Formula	Space group	Case	lab value	Theory	Remark	Result
ReWTe₄	P6̄m2, hexagonal	-	-	revTPSS	-	density of states within about 0.2 eV of the Fermi level 0.574 states/eV per atom
Bi₃Se₄	R3̄m, rhombohedral	-	-	DFT-LDA	-	density of states within about 0.2 eV of the Fermi level 0.410 states/eV per atom
Gd₂RuMnO₆	Fm3̄m, cubic	in the unit cell of La₂RuMnO₆	-	DFT-LDA	doubtful	density of states within about 0.2 eV of the Fermi level 0.728 states/eV per atom; spin polarisation near the Fermi level -58.40 %
IrZn	P6₃/mmc, hexagonal	-	-	DFT (PBEsol)	doubtful	density of states within about 0.2 eV of the Fermi level 0.643 states/eV per atom; mean Fermi velocity 5.862 10⁵ m/s
PtHg₄	Im3̄m, cubic	-	-	DFT (PBEsol)	-	density of states within about 0.2 eV of the Fermi level 0.203 states/eV per atom
Ti₂NbVN₄	C2/m, monoclinic	(001) biaxial strain, ε = +3.6%	-	DFT (PBE)	-	density of states within about 0.2 eV of the Fermi level 0.488 states/eV per atom
Cr₃Co₃Ir₂	P6̄m2, hexagonal	(0001) biaxial strain, ε = +1.6%	-	DFT-LDA	-	density of states within about 0.2 eV of the Fermi level 1.050 states/eV per atom; energy relative to the unstrained cell 11.13 meV/atom; mean in-plane stress, positive in tension 9.571 GPa
NiGe (nickel germanide)	P6₃/mmc, hexagonal	-	-	DFT (PBEsol)	-	density of states within about 0.2 eV of the Fermi level 0.479 states/eV per atom; mean Fermi velocity 7.034 10⁵ m/s; energy relative to the Pnma structure 40.67 meV/atom
Li6CSe	P-6m2	-	-	SCAN	-	density of states within about 0.2 eV of the Fermi level 0.083 states/eV per atom
ZrV2Nb2N5	Imm2	-	-	DFT (PBE)	-	density of states within about 0.2 eV of the Fermi level 0.567 states/eV per atom
InBSb₂	P4̄m2, tetragonal	-	-	DFT (PBEsol)	doubtful	density of states within about 0.2 eV of the Fermi level 0.124 states/eV per atom
PbSi₄CGe₄	R3m, rhombohedral	-	-	DFT (PBEsol)	-	density of states within about 0.2 eV of the Fermi level 0.238 states/eV per atom
rock-salt cadmium telluride	Fm3̄m, cubic	(001) biaxial strain, ε = -3%	-	DFT (r2SCAN)	-	density of states within about 0.2 eV of the Fermi level 0.302 states/eV per atom; mean Fermi velocity 5.598 10⁵ m/s; energy relative to the unstrained cell 17.73 meV/atom; mean in-plane stress, positive in tension -3.490 GPa
CoIrGeSi	Pmm2, orthorhombic	-	-	DFT (PBE)	-	density of states within about 0.2 eV of the Fermi level 0.486 states/eV per atom; mean Fermi velocity 3.658 10⁵ m/s; largest spin moment on one atom 0.605 μB
Hg₂Ga	P6̄2m, hexagonal	in the unit cell of Ag₂Ga	-	DFT (PBEsol)	-	density of states within about 0.2 eV of the Fermi level 0.322 states/eV per atom
W₆Mo	Fmmm, orthorhombic	(010) biaxial strain, ε = +2%	-	DFT (PBE)	-	density of states within about 0.2 eV of the Fermi level 0.508 states/eV per atom; energy relative to the unstrained cell 19.67 meV/atom; mean in-plane stress, positive in tension 9.432 GPa
CoFe	Cm, monoclinic	uniaxially strained by +1.6% along [100]	unstrained Fe0.5Co0.5 (alloy): ordered moment = 2.9 μB (for Fe, neutron diffraction)	DFT-LDA	-	density of states within about 0.2 eV of the Fermi level 0.773 states/eV per atom; spin polarisation near the Fermi level -63.38 %; largest spin moment on one atom 2.718 μB
CaY₆Ag	P6̄m2, hexagonal	-	-	RPBE	-	density of states within about 0.2 eV of the Fermi level 1.993 states/eV per atom
Ni₂InSb	Fm3̄m, cubic	pressurized to 4 GPa	-	DFT (r2SCAN)	-	density of states within about 0.2 eV of the Fermi level 0.458 states/eV per atom; mean Fermi velocity 4.679 10⁵ m/s
ZnSnN2	P-6m2	-	-	PBE+D3(BJ)	-	density of states within about 0.2 eV of the Fermi level 0.262 states/eV per atom; mean Fermi velocity 2.861 10⁵ m/s
Mn₃Co₂Ni	P3̄m1, trigonal	-	-	PW91	-	density of states within about 0.2 eV of the Fermi level 0.716 states/eV per atom; spin polarisation near the Fermi level 82.66 %; largest spin moment on one atom 3.167 μB
TiNBr	Cmmm	at 6 GPa	-	DFT (r2SCAN)	-	density of states within about 0.2 eV of the Fermi level 0.237 states/eV per atom
BaFe2PAs	I4mm	+3% biaxial strain in the (110) plane	-	DFT (PBE)	-	density of states within about 0.2 eV of the Fermi level 0.636 states/eV per atom; energy relative to the unstrained cell 16.98 meV/atom; mean in-plane stress, positive in tension 4.417 GPa
RuTi	Pm-3m	-	-	DFT (PBEsol)	-	density of states within about 0.2 eV of the Fermi level 0.244 states/eV per atom; mean Fermi velocity 7.504 10⁵ m/s; shear modulus (Hill average) 118.9 GPa; Young's modulus (Hill average) 305.7 GPa; elastic constant C11 457.4 GPa; elastic constant C12 127.7 GPa
CoAgInSb	Pmn21	-	-	r2SCAN+rVV10	-	density of states within about 0.2 eV of the Fermi level 0.357 states/eV per atom; spin polarisation near the Fermi level 2.75 %; largest spin moment on one atom 1.148 μB
WHfCN	P4/mmm	on the lattice of TiHfCN	-	DFT (PBEsol)	-	density of states within about 0.2 eV of the Fermi level 0.484 states/eV per atom; mean Fermi velocity 6.549 10⁵ m/s
TiVSiGe	Pmm2	+3.6% biaxial strain in the (001) plane	-	DFT-LDA	-	density of states within about 0.2 eV of the Fermi level 0.697 states/eV per atom
PtCoNiSi₆	I4mm, tetragonal	-	-	DFT (PBEsol)	-	density of states within about 0.2 eV of the Fermi level 0.162 states/eV per atom
L12 PdCu₃	-	(001) biaxial strain, ε = -1%	-	WC+SOC	-	density of states within about 0.2 eV of the Fermi level 0.376 states/eV per atom
RuCoAl₂	P4/mmm, tetragonal	uniaxially strained by -1% along [110]	-	DFT (r2SCAN)	-	density of states within about 0.2 eV of the Fermi level 0.432 states/eV per atom; mean Fermi velocity 5.342 10⁵ m/s
D03-ordered triiron aluminide	-	pressurized to 10 GPa	-	DFT-LDA	doubtful: the average over energy may be far from the value at the Fermi level itself, and can even change the other way	density of states within about 0.2 eV of the Fermi level 0.843 states/eV per atom; spin polarisation near the Fermi level -27.45 %
Sc2TeSe	R-3m	-	-	DFT (PBEsol)	-	density of states within about 0.2 eV of the Fermi level 0.558 states/eV per atom